At the optB88-vdW//rev-vdW-DF2 level, the reaction H2* + Br* → HBr* + H* on Sc/Si-terminated ScSi(010) (axes c < a < b) (remark: the same calculation in rev-vdW-DF2 missed its lab check; probably too high; no saddle, and the path may rise further) shows an energy of the proposed path's top above the separately adsorbed reactants of 2.16 eV.